{"compound": "ZrTa4C5", "space_group": "C2/m", "system": "+2.4% biaxial strain in the (001) plane", "method": "DFT (PBE)", "longest center-to-vertex distance in the Zr coordination polyhedron [Å]": 2.353, "lattice strain Δd/d_0 of the (001) planes [%]": -1.198}
{"compound": "ordered Zr₀.₅Ti₀.₅O₂", "space_group": "Pmmm", "system": "-1% uniaxial strain along [001]", "method": "DFT (r2SCAN)", "longest center-to-vertex distance in the Zr coordination polyhedron [Å]": 2.109, "mean transverse strain ε_trans [%]": 0.141}
{"compound": "Zr2CN", "space_group": "C2/m", "system": "+1.2% biaxial strain in the (001) plane", "method": "DFT (PBE)", "longest center-to-vertex distance in the Zr coordination polyhedron [Å]": 2.382, "lattice strain Δd/d_0 of the (001) planes [%]": -0.596}
{"compound": "C1 Hf1 N1 Zr1", "space_group": "Cm", "system": "+2% biaxial strain in the (010) plane", "method": "DFT (r2SCAN)", "longest center-to-vertex distance in the Zr coordination polyhedron [Å]": 2.387, "lattice strain Δd/d_0 of the (010) planes [%]": -0.972}
{"compound": "Ni1 Si2 Zr1", "space_group": "Pmn2₁", "method": "DFT (PBEsol)", "longest center-to-vertex distance in the Zr coordination polyhedron [Å]": 3.395}
{"compound": "ordered Zr₀.₅Ti₀.₅Si", "space_group": "Pmmn", "method": "DFT (PBEsol)", "longest center-to-vertex distance in the Zr coordination polyhedron [Å]": 3.029}
{"compound": "ordered PbZr₀.₅Ti₀.₅O₃", "space_group": "Pmm2", "system": "at 15 GPa", "method": "DFT (r2SCAN)", "longest center-to-vertex distance in the Zr coordination polyhedron [Å]": 2.132, "volume change [%]": -9.339}
{"compound": "ordered Hf₀.₅Zr₀.₅O₂", "space_group": "P2₁/m", "system": "+1.6% biaxial strain in the (001) plane", "method": "DFT (PBEsol)", "longest center-to-vertex distance in the Zr coordination polyhedron [Å]": 2.086, "lattice strain Δd/d_0 of the (001) planes [%]": -1.236}
{"compound": "ordered Zr₀.₇₅Hf₀.₂₅O₂", "space_group": "Amm2", "system": "-1% uniaxial strain along [100]", "method": "DFT (PBE)", "longest center-to-vertex distance in the Zr coordination polyhedron [Å]": 2.085, "mean transverse strain ε_trans [%]": 0.357}
{"compound": "monoclinic zirconium(IV) oxide", "space_group": "P2₁/c", "system": "+1% uniaxial strain along [001]", "method": "DFT (LDA)", "longest center-to-vertex distance in the Zr coordination polyhedron [Å]": 2.234, "mean transverse strain ε_trans [%]": -0.191}
{"compound": "strontium zirconium trioxide", "space_group": "Imma", "system": "-0.8% biaxial strain in the (001) plane", "method": "DFT (PBE)", "longest center-to-vertex distance in the Zr coordination polyhedron [Å]": 2.101, "lattice strain Δd/d_0 of the (001) planes [%]": 0.516}
{"compound": "zirconium chloride", "space_group": "P2/c", "system": "-1.5% uniaxial strain along [010]", "method": "PBE+D3(BJ)", "longest center-to-vertex distance in the Zr coordination polyhedron [Å]": 2.673, "mean transverse strain ε_trans [%]": 0.343}